hexagonal Ce$_{3}$Al / PBE+D3 / Ce spin moment 0.00 Bohr magnetons
CeS in Fm-3m / r2SCAN+D3 / Ce spin moment 1.01 Bohr magnetons; vs expt.: ordered moment = 0.57 μB (cubic, for Ce, 4.2 K)
NaCeP2Se6 in P21/c / HSE06+D3 / Ce spin moment 0.99 Bohr magnetons
CeRhAs in Pnma / r2SCAN+D3 / Ce spin moment 0.28 Bohr magnetons
CeWO$_{4}$Cl in Pc / revPBE+D3 (remark: D3 may have made this false) / Ce spin moment 0.88 Bohr magnetons
filled skutterudite CeFe4P12 in Im-3 / BEEF-vdW / Ce spin moment 0.00 Bohr magnetons
cerium nitride (CeN) in Fm$\bar{3}$m / LAK / Ce spin moment 0.80 Bohr magnetons
C15 CePt$_{2}$ / LAK / Ce spin moment 1.09 Bohr magnetons
CeCu2Si2 in I4/mmm / DFT-r2SCAN / Ce spin moment 0.80 Bohr magnetons; vs expt.: ordered moment = 0.1 μB (for Ce, spin-density wave, stoichiometric, approximate, neutron scattering)
cerium monosilicide (CeSi) in Pnma / r2SCAN+rVV10 / Ce spin moment 1.03 Bohr magnetons
Ce7Ni3 in P63mc / HSEsol / Ce spin moment 1.02 Bohr magnetons
Tl$_{2}$CeP$_{2}$S$_{7}$ in P2$_{1}$/c / DFT-r2SCAN / Ce spin moment 0.98 Bohr magnetons
Ce$_{3}$Ga$_{3}$Ge$_{2}$O$_{10}$S$_{3}$ in P$\bar{6}$2c / r2SCAN+D3 / Ce spin moment 0.94 Bohr magnetons
CeCoIn$_{5}$ in P4/mmm / DFT-r2SCAN / Ce spin moment 0.98 Bohr magnetons / Co spin moment 1.06 Bohr magnetons
CsCeCdSe3 in Cmcm / rVV10 / Ce spin moment 0.99 Bohr magnetons
skutterudite CeOs$_{4}$P$_{12}$ / vdW-DF3-opt2 / Ce spin moment 0.00 Bohr magnetons